BiO6ScSr2(11-20) surface (R-3), 8.7 Å thin film by DFT-HSE06 → surface energy σ 1.12 J m-2
GeIn5(010) surface (Cmmm), 8.2 Å thin film by DFT-HSE06 (remark: doubtful: it includes the strain energy of another functional's geometry) → surface energy σ 0.29 J m-2
Co5Pd3(11-20) surface (P3m1), 6.5 Å thin film by DFT-HSE06 (remark: doubtful: it includes the strain energy of another functional's geometry) → surface energy σ 1.51 J m-2
CoFeGaSi(110) surface (F-43m), 7.9 Å thin film by PET-OMat-S (machine-learned potential) → surface energy σ 1.32 J m-2
Rb2NiSb2 (Cmcm), (100) surface, 11.0 Å film by vdW-DF3-opt1 (remark: doubtful: it includes the strain energy of another functional's geometry) → surface energy σ 0.33 J m-2
GeNiSc(010) surface (Pnma), 4.0 Å thin film by DFT-r2SCAN → surface energy σ 1.78 J m-2
BaPo (Fm-3m), (110) surface, 10.0 Å film by DFT-PBEsol → surface energy σ 0.51 J m-2
HfPo(11-20) surface (P63/mmc), 5.6 Å thin film by DFT-HSE06 (remark: doubtful: it includes the strain energy of another functional's geometry) → surface energy σ 0.66 J m-2
AgS2Sb(100) surface (P4mm), 11.0 Å thin film by DFT-r2SCAN → surface energy σ 0.11 J m-2
AlO3Sc(010) surface (P21/m), 9.7 Å thin film by rigid-ion Morse (force field) → surface energy σ 1.92 J m-2
Co(0001) surface (P6/mmm), 8.0 Å thin film by HISS (remark: doubtful: it includes the strain energy of another functional's geometry) → surface energy σ 0.26 J m-2; vs observed: Co (Fm-3m): mean surface energy 2.282 J/m² (high temperature, near melting point)
Pd4AuZn5 (P4/mmm), (110) surface, 6.1 Å film by DFT-HSE06 (remark: doubtful: it includes the strain energy of another functional's geometry) → surface energy σ 1.21 J m-2